First-principles data

Interstitial Ni at the threading screw (c-type) dislocation in AlN in P6$_3$mc (b = [0001], line direction [0001], lowest-energy core found, one defect every 10.0 Å along the line) was studied in r²SCAN, where its distance from Ni to its nearest atom (in the bulk, charge +1) equals 1.97 Å, its Löwdin charge of Ni (in the bulk, charge +1) equals 0.86 e and its Hirshfeld moment of Ni (in the bulk, charge +1) equals 0.79 μB.

Within r²SCAN, Ge-site Ni at a perfect (undissociated) screw dislocation in Ge in Fd$\bar{3}$m (Burgers vector 1/2⟨110⟩, line along ⟨110⟩, core structure: glide set, reconstructed with a double period, one defect per 16.1 Å of line) is found to have a distance from Ni to its nearest atom (in the bulk, charge -1) of 2.30 Å, a Löwdin charge of Ni (in the bulk, charge -1) of 0.66 e and a Hirshfeld moment of Ni (in the bulk, charge -1) of 1.02 μB.

Within r²SCAN, an extra Ni atom in amorphous SiO2 with one OH group to six Si (charge +2, mean over cells' lowest sites) (remark: this method missed its lab check; the glass is a bond-switching model) is found to have a distance from Ni to its nearest atom of 2.00 Å.

Within GGA-PBEsol, Ni_Al at the 60° 1/2⟨110⟩ dislocation in Al in Fm$\bar{3}$m (b = 1/2⟨110⟩, line direction ⟨110⟩, slip plane (111), defect spacing of 8.5 Å along the line) is found to have a distance from Ni to its nearest atom (at the core) of 2.56 Å, a Löwdin charge of Ni (at the core) of 0.60 e, a distance of its best site from the core's centre of 2.9 Å and an excess Voronoi volume of its best site in the clean core of -2.3 %.

Within r²SCAN, an extra Ni atom in amorphous SnO2 (charge +3, mean over cells' lowest sites) (remark: this method missed its lab check; a learned potential made the glass) is found to have a distance from Ni to its nearest atom of 1.83 Å.

Within r²SCAN, amorphous As$_2$Se$_3$ with one added Ni atom (charge state q = 0, lowest-energy site per supercell, averaged over supercells) (remark: this method missed its lab check; a learned potential made the glass; the guest binds to a flaw of the glass in some cells) is found to have a distance from Ni to its nearest atom of 2.26 Å.